First-principles data

1. low-density a-InGaZnO4 model with ρ = 5.24 g·cm⁻³, In atom (bonded to 6 O at 2.10 to 2.31 Å), defect-free, quenched sample 3: HSE06 on r2SCAN geometries (remark: such values missed their lab check, which had only other elements; a learned potential made the glass) C_Q(¹¹⁵In) -162 MHz
2. amorphous In-Ga-Zn oxide (In:Ga:Zn = 4:1:1), In atom (bonded to 6 O; 2.43 Å from the defect) at interstitial H (charge -1; as a hydroxyl; nearest metals In at 2.4 Å, Zn at 2.6 Å, In at 2.8 Å, In at 2.8 Å and In at 3.1 Å): HSE06 on r2SCAN geometries (remark: such values missed their lab check, which had only other elements; a learned potential made the glass; metals trap two of the electrons, and in HSE06 such forms are almost never as stable as charge +1; includes a lasting rearrangement of the glass) C_Q(¹¹⁵In) -189 MHz
3. amorphous indium gallium zinc oxide with an atomic ratio of In:Ga:Zn = 10:1:1, In atom (bonded to 6 O; 3.07 Å from the defect) at interstitial H (charge -1; as a hydroxyl; nearest metals Ga at 2.4 Å, In at 2.8 Å, In at 3.0 Å, In at 3.1 Å and In at 3.1 Å): LAK on r2SCAN geometries (remark: such values missed their lab check, which had only other elements; a learned potential made the glass; metals trap two of the electrons, and in HSE06 such forms are almost never as stable as charge +1; includes a lasting rearrangement of the glass) C_Q(¹¹⁵In) 125 MHz
4. amorphous In-Ga-Zn oxide (In:Ga:Zn = 3:1:2), In atom (bonded to 5 O; 3.40 Å from the defect) at an O vacancy holding one H (charge +1; as H on metal; the missing O was bonded to 2 In, 1 Ga and 1 Zn; nearest metals Zn at 1.8 Å, In at 2.0 Å, In at 2.1 Å, Ga at 2.8 Å and Ga at 3.5 Å): LAK on r2SCAN geometries (remark: such values missed their lab check, which had only other elements; a learned potential made the glass) C_Q(¹¹⁵In) -265 MHz
5. amorphous indium gallium zinc oxide with an atomic ratio of In:Ga:Zn = 5:1:3, In atom (bonded to 5 O; to 6 O without the defect; 2.35 Å from the defect) at an O vacancy holding one H (charge +1; as H on metal; the missing O was bonded to 3 In and 1 Ga; nearest metals Ga at 1.8 Å, In at 2.2 Å, In at 2.3 Å, In at 2.3 Å and In at 3.4 Å): LAK on r2SCAN geometries (remark: such values missed their lab check, which had only other elements; a learned potential made the glass) C_Q(¹¹⁵In) 146 MHz
6. amorphous form of In2O3, In atom (bonded to 5 O; 3.74 Å from the defect) at an O vacancy holding one H (charge +1; as H on metal; the missing O was bonded to 3 In; nearest metals In at 1.9 Å, In at 2.3 Å, In at 2.4 Å, In at 3.4 Å and In at 4.0 Å): LAK on r2SCAN geometries (remark: such values missed their lab check, which had only other elements; a learned potential made the glass) C_Q(¹¹⁵In) -88 MHz
7. amorphous indium gallium zinc oxide with an atomic ratio of In:Ga:Zn = 2:1:1, In atom (bonded to 5 O at 2.05 to 2.22 Å), defect-free, quenched sample 7: LAK on r2SCAN geometries (remark: such values missed their lab check, which had only other elements; a learned potential made the glass) C_Q(¹¹⁵In) -168 MHz
8. amorphous indium gallium zinc oxide with an atomic ratio of In:Ga:Zn = 5:1:6, In atom (bonded to 5 O; 3.25 Å from the defect) at an O vacancy (charge 0; the missing O was bonded to 2 In and 2 Zn; nearest metals Zn at 1.7 Å, In at 1.8 Å, In at 2.0 Å, Zn at 2.4 Å and Zn at 3.1 Å): LAK on r2SCAN geometries (remark: such values missed their lab check, which had only other elements; a learned potential made the glass) C_Q(¹¹⁵In) -152 MHz
9. indium zinc oxide (amorphous, 2 In per 1 Zn), In atom (neighbours O at 2.12, 2.18, 2.23, 2.28 and 2.30 Å; H at 1.91 Å; nearest metal In at 3.15 Å; 1.91 Å from the defect) at interstitial H (charge -1; as H on metal; nearest metals In at 1.9 Å, In at 1.9 Å, In at 3.0 Å, In at 3.1 Å and In at 3.4 Å): r²SCAN (remark: such values missed their lab check, which had only other elements; a learned potential made the glass; the structure isn't a minimum in HSE06; usually not the lowest form at this charge) C_Q(¹¹⁵In) -225 MHz, asymmetry η_Q of the quadrupole coupling tensor 0.23
10. amorphous indium gallium zinc oxide with an atomic ratio of In:Ga:Zn = 4:2:3, In atom (neighbours O at 2.12, 2.13, 2.15 and 2.22 Å; H at 1.87 Å; nearest metal In at 3.10 Å; 1.87 Å from the defect) at an O vacancy holding one H (charge +1; as H on metal; the missing O was bonded to 2 In and 1 Zn; nearest metals In at 2.0 Å, Zn at 2.1 Å, In at 2.1 Å, Ga at 3.5 Å and In at 3.5 Å): r²SCAN (remark: such values missed their lab check, which had only other elements; a learned potential made the glass) C_Q(¹¹⁵In) 159 MHz, asymmetry η_Q of the quadrupole coupling tensor 0.66
11. amorphous indium gallium zinc oxide with an atomic ratio of In:Ga:Zn = 3:1:1, In atom (bonded to 4 O and 1 H; to 5 O without the defect; 1.91 Å from the defect) at an O vacancy holding one H (charge +1; as H on metal; the missing O was bonded to 1 In and 3 Zn; nearest metals In at 2.0 Å, Zn at 2.1 Å, Zn at 2.2 Å, Zn at 2.7 Å and Zn at 3.2 Å): r²SCAN (remark: such values missed their lab check, which had only other elements; a learned potential made the glass) C_Q(¹¹⁵In) 83 MHz, asymmetry η_Q of the quadrupole coupling tensor 0.25
12. indium gallium oxide (amorphous, 2 In per 1 Ga), In atom (with a share of the trapped electrons; neighbours O at 2.07, 2.13, 2.17 and 2.34 Å; nearest metal Ga at 2.88 Å; 1.51 Å from the defect) at an O vacancy (charge 0; the missing O was bonded to 2 In and 1 Ga; nearest metals In at 1.5 Å, In at 1.8 Å, Ga at 1.9 Å, Ga at 3.5 Å and In at 3.6 Å): LAK on r2SCAN geometries (remark: such values missed their lab check, which had only other elements; a learned potential made the glass; the sign means little, as η is near 1) C_Q(¹¹⁵In) -198 MHz, asymmetry η_Q of the quadrupole coupling tensor 0.94